{"formula": "reaction Ru(CH2CHCHCH2)(PhEt)* → Ru(cyclo[C(CH2CH2)CHCHCHCHCH])(CH2CHCHCH2)* + H* on Ru(10-15) precovered with 5.9 O per nm²", "case": "1.69 nm² cell, PhEt: ethylbenzene", "xc": "optB88-vdW//rev-vdW-DF2", "remark": "the same calculation in rev-vdW-DF2 missed its lab check on clean surfaces' barriers; the layer rearranges into a higher form than its reference, and a lower one may exist; the search may have missed a lower arrangement of the layer; it binds differently on the clean surface", "difference in gas-referenced transition-state energy between the covered and clean surfaces (covered − clean) [eV]": 1.21}
{"formula": "the reaction Ir(acac)3* → Ir(CH3C(O)CC(CH3)O)(acac)2* + H* on Ir(211) precovered with 2.2 Si per nm²", "case": "1.82 nm² cell, acac: acetylacetonate", "xc": "RPBE//rev-vdW-DF2", "remark": "the barrier may be far too high, as the path may not begin at the reactant's lowest pose; the clean surface was searched harder than the layer", "difference in gas-referenced transition-state energy between the covered and clean surfaces (covered − clean) [eV]": 0.01}